DFT results

Within GGA-PBEsol, La6As2SbP3 in C2/m is found to have a mean density of states in a window of roughly ±0.4 eV centred on EF of 0.213 states/eV per atom.
Within r²SCAN, La2Pd6Al in R-3m is found to have a volume of 19.1 Å^3/atom.
a (0 0 1)-oriented AgCu3In surface in P-1, No. 2 (18.2 Å thin film) was studied in HSEsol, where its mean density of states in a window of roughly ±0.2 eV centred on EF equals 0.263 states/eV per atom.
a (1 0 0)-oriented CaRuB surface in P4/nmm, No. 129 (9.9 Å thin film) was studied in r²SCAN, where its average distance from each atom to its closest neighbor equals 2.327 Å, its z_max − z_min of the slab's atomic positions equals 7.859 Å and its minimum interatomic distance equals 2.034 Å.
TiMnPd6Zn8 in I4/mmm, No. 139 was studied in r²SCAN (remark: doubtful), where its volume equals 14.2 Å^3/atom.
Within HSE, a (0 1 0)-oriented Hf4NbC2N3 surface in Cm, No. 8 (9.0 Å thin film) (remark: doubtful: it includes the strain energy of another functional's geometry) is found to have a surface formation energy of 1.66 J/m2.
Bi at the Ta position (Bi_Ta) (next to 4 N and 2 O) in TaNO in C2/m, No. 12 (site fraction 1/16) was studied in PET-OMat-S (machine-learned potential), where its substitution energy equals 7.25 eV.
Within HSE, the (110) surface of half-Heusler LiZnAs in F-43m (8.3 Å film) is found to have an ionisation energy of 4.40 eV.